single Cu adatom on Mo(110) with Cr in a quarter of its top layer | r2SCAN+rVV10 (remark: not checked against measurements; the added element's arrangement is assumed) | hopping diffusion barrier in the easiest direction: 0.317 eV
isolated neutral V–Hf diatomic system, lowest-energy state found, zero impact parameter, as a function of c.m. collision energy | scalar-relativistic ωB97M-V (remark: not checked against measurements) | distance of closest approach (at 300 eV): 0.833 Å | distance of closest approach (at 1000 eV): 0.619 Å | distance of closest approach (at 3000 eV): 0.4452 Å
a free-standing (110) film of 7 cation layers cut from monoclinic (P21/c) HfO2, bare | one-shot HSE06 on r2SCAN+rVV10 orbitals and geometries (remark: this method missed its lab check; the k-mesh can miss a band edge) | ionisation energy (from the bulk band edge, face with the higher vacuum level): 7.00 eV | ionisation energy (from the bulk band edge, face with the lower vacuum level): 6.95 eV
Ir(111) (clean surface), surface Ir atom (bonded to 9 Ir, and to Si of the adsorbate; 0.1 Å above the adsorbate-free surface's top heavy atom; one of 3 alike) beside reacted Si2Cl6 (split into Cl2Si (on Ir), Cl3Si (on Ir) and Cl (on Ir)), surface coverage 0.98 nm⁻² | r2SCAN on r2SCAN+rVV10 geometries (remark: other products may be lower) | Bader charge of Ir (ground state): -0.51 e | Bader charge of Ir (with the core hole, counting its charge): -0.61 e | range of the initial-state Ir 4f7/2 shifts over the like atoms (highest less lowest): 0.10 eV
monoclinic P21/c phase of Hf$_{0.5}$Zr$_{0.5}$O$_{2}$ with 6.25 cat.% Sc, a compensating O-vacancy site fraction of 1.56% and an uncompensated one of 1.56%, cell and ions relaxed to zero stress, single Hf$_{15}$Zr$_{15}$Sc$_{2}$O$_{62}$ SQS cell | r²SCAN (remark: not checked against measurements) | energy relative to the polar Pca21 phase: -48.0 meV per formula unit
amorphous In-Ga-Zn oxide (In:Ga:Zn = 4:2:3), In atom (bonded to 5 O; 3.29 Å from the defect) at interstitial H (charge -1; as a hydroxyl; nearest metals Zn at 2.4 Å, In at 2.6 Å, In at 2.6 Å, In at 3.0 Å and In at 3.0 Å) | HSE06 on r2SCAN geometries (remark: such values missed their lab check, which had only other elements; a learned potential made the glass; it may ionize in a larger cell; metals trap two of the electrons, and in HSE06 such forms are almost never as stable as charge +1; includes a lasting rearrangement of the glass) | quadrupole coupling C_Q of ¹¹⁵In: 102 MHz
antipolar Pbca phase of ZrO$_{2}$ with Y substituted on 6.25% of the cation sites and 1.56% of the O sites vacant for charge compensation, epitaxially strained to the (111) plane of the polar phase at +1% biaxial strain, in its own lowest-energy orientation, single Zr$_{30}$Y$_{2}$O$_{63}$ SQS | LDA (remark: not checked against measurements) | energy relative to the polar Pca21 film: -7.0 meV per formula unit
SiGe (space group F-43m) doped with 7.3×10²⁰ cm⁻³ Al occupying 3.12% of the Ge sublattice, ordered alloy phase, periodic dopants in the neutral charge state, undoped r2SCAN lattice vectors, spin-orbit effects omitted | HSE06 on r2SCAN geometries (remark: this method missed its lab check) | optical effective mass (undoped host with as many holes in rigid bands): 0.323 m_e | unscreened plasma energy (undoped host with as many holes in rigid bands): 1.77 eV
(0001) surface of β-Si$_{3}$N$_{4}$ covered by 6.0 NH$_{2}$ and 6.0 NH per nm², reaction N-Ta(NtBu)(NEt2)2* + NH3 → N-Ta(NtBu)(NH2)(NEt2)* + HNEt2 (co-reactant's ligand exchange; following N-H* + Ta(NtBu)(NEt2)3 → N-Ta(NtBu)(NEt2)2* + HNEt2; the grafted Ta is bonded to one NH of the surface), lateral cell area of 1.50 nm² | transition-state theory on r2SCAN+rVV10 (remark: this method missed its lab check on barriers) | log10 of the rate constant of crossing the barrier in s⁻¹ (from the adsorbed state, 300 °C): 5.4 | log10 of the rate constant of crossing the barrier in s⁻¹ (from the adsorbed state, 400 °C): 6.5
rutile GeO2 in P42/mnm, vacancy of Ge, charge -2, spin 1, about Ci symmetry, nucleus: O with 2 Ge at 1.90 Å, with the most spin, mean of 2 alike | r2SCAN on HSE06 geometries (remark: in a test radical the isotropic part was over 25% off the all-electron value) | isotropic ¹⁷O hyperfine coupling a: -51.0 MHz | axial ¹⁷O hyperfine coupling b (A∥ = a + 2b): -61.1 MHz
HF$_{2}$⁻-induced cleavage in water of the Si–Ge bond in a Si(OSiH$_{3}$)(GeH$_{3}$)$_{2}$-GeH$_{3}$ cluster representing SiGe below its native oxide layer, 3 additional explicit water molecules, 1 M etchant, associative mechanism | PBE0-D3(BJ)/SMD//B3LYP-D4 (remark: this method missed its lab check) | Gibbs energy of the fourth transition state relative to the separated reactants (2 H transfers, 25 °C): 65.5 kJ/mol | Gibbs energy of the product complex relative to the separated reactants (25 °C): -43.9 kJ/mol
SiI$_{4}$ on mono-Cl-terminated Si(100)-(2×1), both dimer atoms carrying one Cl each, molecularly adsorbed at 0.85 per nm² | r2SCAN+rVV10 (remark: not checked against measurements) | adsorption energy (negative if bound): -0.42 eV
a-In-Zn-O (cation ratio In:Zn = 2:1), O atom (bonded to 2 In and 1 Zn; 2.90 Å from the defect) at interstitial H (charge -1; as H on metal; nearest metals Zn at 1.6 Å, In at 2.1 Å, In at 3.1 Å, In at 3.6 Å and Zn at 3.6 Å) | r²SCAN (remark: not checked against measurements; a learned potential made the glass; usually not the lowest form at this charge; without the cell's charged background, about 0.2 eV higher per unit of positive charge; with the core hole its sign may differ) | initial-state O 1s binding-energy shift (relative to its element's mean in the defect-free film): -0.22 eV | initial-state O 1s binding-energy shift (relative to the same atom without the defect): -0.12 eV
C40 niobium disilicide in #180 | HSE (remark: not checked against measurements) | Fermi surface area summed over both spins: 15.0 Å⁻² | mean Fermi velocity: 5.71 ×10⁵ m/s | density of states at the Fermi level: 0.276 states/(eV atom)
decomposition SiFI* → SiF* + I* over Si-terminated IrSi(011), indexed with b < a < c | r2SCAN+rVV10//rev-vdW-DF2 (remark: the same calculation in rev-vdW-DF2 missed its lab check; the saddle has no imaginary mode on a rigid slab) | activation barrier from the adsorbed reactant: 0.54 eV
the reaction SiCl2F* → SiCl2* + F* on Ni/Si-terminated NiSi(111) | harmonic transition-state theory on RPBE//rev-vdW-DF2 | log10 of the forward rate constant in s⁻¹ (200 °C): 3.7 | log10 of the forward rate constant in s⁻¹ (300 °C): 5.2 | log10 of the forward rate constant in s⁻¹ (400 °C): 6.3 | log10 of the backward rate constant in s⁻¹ (300 °C, per site at unit coverages): 1.5
free-standing (110) film of 10 cation layers cut from zinc blende (F-43m) AlN, indices defined for lattice constants 4.4, 4.4, 4.4 Å, nothing adsorbed | PBEsol on r2SCAN+rVV10 geometries (remark: not checked against measurements) | surface energy (mean of both faces): 2.46 J/m² | energy relative to the bulk wurtzite (P63mc) phase: 457.8 meV per cation | energy of the crystal that it was cut from relative to the bulk wurtzite (P63mc) phase: 44.7 meV per cation | magnitude of the difference between its faces' vacuum levels: 0.00 eV
gaseous SiH3Br, name: bromosilane | B2GP-PLYP-D3(BJ)//ωB97X-D3(BJ) (remark: not checked against measurements; the ion is at best metastable) | adiabatic electron affinity: -0.07 eV | anion vertical detachment energy: 1.95 eV
Hf0.5Zr0.5O2/SiO2 on Si(001), Si atom (bonded to 1 H at 1.48 Å, 1 O at 1.66 Å and 2 Si at 2.31 to 2.33 Å; 0.6 Å into the Si from the Si/SiO2 interface at the channel's upper face) in a stack | r2SCAN ΔSCF on HSE06 geometries (remark: atoms' shifts narrowly missed their lab check; one small model of the interface; the frozen core made Si's shifts 12% too large in test molecules) | core-level Si 2p binding-energy shift (relative to the mean line inside the Si): 1.00 eV
NH3 adsorbed on bare Ge(111), with adatoms and rest atoms (2×2), coverage 0.60 per nm², intact | r2SCAN+rVV10 (remark: a bond of the surface opens) | deformation energy of the surface: 0.74 eV | deformation energy of the adsorbate: 0.01 eV | interaction energy of the deformed adsorbate and surface: -1.39 eV | nonlocal dispersion term of the adsorption energy: -0.10 eV | zero-point energy change on adsorption: 0.11 eV | highest harmonic wavenumber of the adsorbate: 3541 cm-1
pseudomorphic Nb on Mo(110) | r2SCAN+rVV10 (remark: this method missed its lab check on wetting) | energy per atom to add monolayer 1 from the unstrained bulk metal (negative if it wets): -0.41 eV | energy per atom to add monolayer 2 from the unstrained bulk metal: -0.07 eV | energy per atom to add monolayer 3 from the unstrained bulk metal: 0.03 eV | change in surface energy from the first monolayer, against the bulk metal: -0.94 J/m² | binding energy per atom of the first monolayer against free atoms (positive if bound): 7.17 eV | energy per atom to bury the first monolayer under the substrate's top layer: 0.19 eV
atomic Ru adsorbed on Ru(0001) precovered with 5.9 I per nm², 1.02 nm² cell | r2SCAN+rVV10//rev-vdW-DF2 (remark: the same calculation in rev-vdW-DF2 missed its lab check on clean surfaces) | formation energy (against Ru(s)): 1.52 eV | change in adsorption energy from the clean surface (positive if weaker): 0.15 eV
reaction Rh(EtCp)* + H* → Rh* + EtCpH* on Rh(211), EtCpH: 1-ethylcyclopentadiene | harmonic transition-state theory on r2SCAN+rVV10//rev-vdW-DF2 (remark: the same calculation in rev-vdW-DF2 missed its lab check on barriers; the saddle is only one stage's, and another may be higher; DFT didn't follow the whole path; the saddle is mainly another motion than the bond's breaking; the slab's lower magnetic state isn't used) | log10 of the forward rate constant in s⁻¹ (200 °C, per site at unit coverages): -1.5 | log10 of the forward rate constant in s⁻¹ (300 °C, per site at unit coverages): 0.8 | log10 of the forward rate constant in s⁻¹ (400 °C, per site at unit coverages): 2.5 | log10 of the backward rate constant in s⁻¹ (300 °C, per site at unit coverages): 6.6
bare C54-TiSi2(001), reaction MoO2Cl2 → MoO2Cl* + Cl* at a full inhibitor layer of acetylacetone (enol) (bound by Hacac → C5H7O2* + H*; 2.6 per nm²), 1.57 nm² cell, gas at 10 Pa | transition-state theory on optB88-vdW//r2SCAN+rVV10 (remark: not checked against measurements; from a constrained structure, not a true saddle; other bonds change too; the adsorbed precursor is ionized, so this holds only at about one per cell; the inhibitors move aside, over an unknown barrier; the product can fall back, so it assumes a further step that takes 1 s; the slab has a lower form; the top may be a constrained point on the way into the layer; with estimated vibrations) | log10 of the net rate per site in s⁻¹, ignoring competing reactions (250 °C): 1.0 | log10 of the net rate per site in s⁻¹, ignoring competing reactions (400 °C): -2.4 | log10 of the net rate per site in s⁻¹, ignoring competing reactions (550 °C): -4.5